First-principles data

r2SCAN gives an O atom (bonded to 1 In, 1 Ga and 1 Zn; to 1 In, 1 Ga and 2 Zn without the defect; 2.24 Å from the defect) at interstitial H (charge +1; as a hydroxyl; nearest metals Zn at 2.4 Å, In at 2.6 Å, In at 2.7 Å, Ga at 2.9 Å and In at 3.4 Å) in low-density a-InGaZnO4 model with ρ = 5.53 g·cm⁻³ (remark: not checked against measurements; a learned potential made the glass; includes a lasting rearrangement of the glass; without the cell's charged background, about 0.2 eV higher per unit of positive charge; with the core hole its sign may differ) an initial-state O 1s binding-energy shift (relative to its element's mean in the defect-free film) of -0.29 eV and an initial-state O 1s binding-energy shift (relative to the same atom without the defect) of -0.22 eV.